α-cristobalite SiO2(101) with 4.9 single silanols per nm², Br atom (in BBr2; bonded to B; one of 2 alike) of the adsorbed product of the step O-H* + BBr3 → O-BBr2* + HBr, coverage 0.61 per nm²; r2SCAN on r2SCAN+rVV10 geometries (remark: the product may have lower forms); Bader atomic charge q(Br) in the electronic ground state: -0.58 e; q_Bader(Br) with the core hole (hole charge included): 0.12 e; adsorbate's uptake of Bader electrons in response to core ionisation (overstates the charge transfer): 0.13; range (max − min) of Br 3d5/2 shifts over like atoms in the initial-state approximation: 0.13 eV
pristine (1̄11) facet of m-ZrO₂, Br atom (bonded to 2 Zr of the surface) of reacted Br2 (split into Br (on Zr) and Br (on O and Zr)), coverage = 0.75/nm2; r2SCAN on r2SCAN+rVV10 geometries (remark: other products may be lower); Bader atomic charge q(Br) in the electronic ground state: -0.65 e; q_Bader(Br) with the core hole (hole charge included): 0.04 e; adsorbate's uptake of Bader electrons in response to core ionisation (overstates the charge transfer): 0.31